{"formula": "LiNi2Cl6", "sg": "Fdd2, no. 43", "xc": "PBE", "theoretical least direct gap [eV]": 0.35}
{"formula": "NiMnS2", "sg": "Pna21, no. 33", "xc": "r²SCAN+rVV10", "theoretical least direct gap [eV]": 0.49}
{"formula": "NaCl-type cesium hydride", "experimental value": "band gap 4.4 eV (at zero pressure)", "xc": "HSE06", "theoretical least direct gap [eV]": 3.22}
{"formula": "Ca3SbN", "sg": "Pm-3m, no. 221", "xc": "r2SCAN", "theoretical least direct gap [eV]": 0.74}
{"formula": "ordered K0.5Li0.5NiO2", "sg": "C2/m, no. 12", "xc": "r²SCAN+U", "theoretical least direct gap [eV]": 0.90}
{"formula": "RbCrCl3", "sg": "C2/c, no. 15", "xc": "r²SCAN+U", "theoretical least direct gap [eV]": 1.71}
{"formula": "CaBe2O3", "sg": "Cmc21", "xc": "HSE06", "theoretical least direct gap [eV]": 6.63, "density [g/cm³]": 3.24, "energy above competing phases [meV/atom]": 46}
{"formula": "hexagonal promethium oxide", "xc": "HSE06", "remark": "4f levels left out", "theoretical least direct gap [eV]": 5.80}
{"formula": "ilmenite sodium antimonate", "sg": "R-3, no. 148", "experimental value": "band gap 3.6 eV (ilmenite), density 4.95 g/cm³ (brizziite, calculated from X-ray cell)", "xc": "HSE06", "theoretical least direct gap [eV]": 4.93, "density [g/cm³]": 4.90, "energy above competing phases [meV/atom]": -102}
{"formula": "CsMnScTe3", "sg": "Cmcm, no. 63", "xc": "r2SCAN", "theoretical least direct gap [eV]": 1.39}
{"formula": "Ca6WMoO12", "sg": "R3", "xc": "HSE06", "theoretical least direct gap [eV]": 4.23}
{"formula": "Cs4TaS4Cl", "sg": "Pmc21, no. 26", "xc": "r2SCAN", "theoretical least direct gap [eV]": 3.23, "theoretical band gap with spin-orbit coupling [eV]": 3.22}
{"formula": "K2TiP2", "sg": "Ibam, no. 72", "xc": "r2SCAN", "theoretical least direct gap [eV]": 0.67}
{"formula": "cesium dichlorobromide", "sg": "R-3m, no. 166", "xc": "HSE06", "theoretical least direct gap [eV]": 3.88}
{"formula": "Cs2SiF6", "sg": "P-3m1", "xc": "r2SCAN", "theoretical least direct gap [eV]": 8.19}
{"formula": "RbCr2NTe2", "sg": "Pmm2", "xc": "r²SCAN+rVV10", "theoretical least direct gap [eV]": 0.21}
{"formula": "CsRbO", "sg": "Pnma, no. 62", "xc": "HSE06", "theoretical least direct gap [eV]": 1.78}
{"formula": "CsSc2AsS2", "sg": "P-3m1, no. 164", "xc": "HSE06", "theoretical least direct gap [eV]": 2.00}
{"formula": "Li2Mn5F12", "sg": "C2/m, no. 12", "xc": "PBE", "theoretical least direct gap [eV]": 2.22}
{"formula": "BaBe2P2", "sg": "P-3m1, no. 164", "xc": "HSE06", "theoretical least direct gap [eV]": 1.08}
{"formula": "CsHg2Br5", "sg": "I4/mcm, no. 140", "xc": "HSE06", "theoretical least direct gap [eV]": 2.96}
{"formula": "Mn(OH)3", "sg": "P1", "xc": "r²SCAN+rVV10", "theoretical least direct gap [eV]": 0.24}
{"formula": "CrVF5", "sg": "C2/c, no. 15", "xc": "r²SCAN+U", "theoretical least direct gap [eV]": 1.48}
{"formula": "ordered Cs0.5Li1.5ZnSe2", "sg": "I-4m2, no. 119", "xc": "HSE06", "theoretical least direct gap [eV]": 3.03}
{"formula": "LaBiO2Te", "sg": "Cmcm, no. 63", "xc": "HSE06", "theoretical least direct gap [eV]": 1.94}
{"formula": "Cs2PdI6", "sg": "I4/mmm, no. 139", "xc": "r2SCAN", "theoretical least direct gap [eV]": 0.95}
{"formula": "HSi2O3Br", "sg": "P1, no. 1", "xc": "HSE06", "theoretical least direct gap [eV]": 7.19}
{"formula": "La2O2Te", "sg": "I4/mmm", "xc": "PBE", "theoretical least direct gap [eV]": 2.16}
{"formula": "CaThF5", "sg": "P212121, no. 19", "xc": "r2SCAN", "theoretical least direct gap [eV]": 0.78}
{"formula": "LiBaTaS4", "sg": "I-4, no. 82", "xc": "HSE06", "theoretical least direct gap [eV]": 3.10}
{"formula": "K3Ac2Ta3O12", "sg": "R-3, no. 148", "xc": "HSE06", "theoretical least direct gap [eV]": 4.65, "density [g/cm³]": 7.61, "energy above competing phases [meV/atom]": 86}
{"formula": "IrTe2I", "sg": "Pca21, no. 29", "xc": "r²SCAN+D4", "theoretical least direct gap [eV]": 1.05}